Calculated properties

GaBAs2 (space group R3m, no. 160) was studied in DFT (PBEsol), where its GH equals 61.86 GPa, its Young's modulus E in the Hill approximation equals 151.7 GPa, its C11 equals 173.3 GPa, its C12 equals 47.43 GPa, its C13 equals 42.54 GPa and its C33 equals 224.6 GPa.
Within PET-OMat-S (machine-learned potential), Ti3TaMn4 (space group Fmmm) is found to have a GH of 65.79 GPa, a Young's modulus E in the Hill approximation of 176.1 GPa, an ω_max(Γ) of the simulation cell of 284.3 cm-1, a relative energy E_rel (reference: Pmmm ordering) of -3.623 meV per atom, a Hill-averaged Poisson ratio of 0.338 and a vL (polycrystal) of 5.682 km s⁻¹.